Computed values

Compound & Space group & Case & Method & Mean electron mass [m_e] & measured \\
\hline
C$_{12}$H$_{24}$N$_{2}$S$_{2}$ & P$\bar{1}$ & at 1.5 gigapascals & HSE06+D3(BJ) & 2.78 & - \\
alpha-cristobalite silicon dioxide & - & - & PBEsol & 0.55 & SiO2 (amorphous): electron mass 0.5 m_e (film, tunnelling effective mass, thermally grown thin oxide, Fowler-Nordheim tunnelling) \\